Calculations on [Ti(C₂O₄)(H₂O)₄]⁺(aq) (octahedral, doublet, ligand bound by 2 carboxyl O; ligand, in any protonation state: oxalate) with ωB97M-V/SMD//B3LYP-D4 with no outer waters yield a lowest Wiberg bond order from Ti to the ligand's carboxyl O of 0.49, a highest Wiberg bond order from Ti to the ligand's carboxyl O of 0.56, a lowest Wiberg bond order from Ti to water of 0.35 and a highest Wiberg bond order from Ti to water of 0.39. Calculations on the [Ti(C₃H₂O₄)₂(OH)(H₂O)]⁻ anion in water (octahedral, singlet, ligand bound by 4 carboxyl O; ligand, in any protonation state: malonate) with ωB97M-V/SMD//B3LYP-D4 with no outer waters yield a lowest Wiberg bond order from Ti to the ligand's carboxyl O of 0.53, a highest Wiberg bond order from Ti to the ligand's carboxyl O of 0.69, a Wiberg bond order from Ti to hydroxide of 1.06 and a Wiberg bond order from Ti to water of 0.32.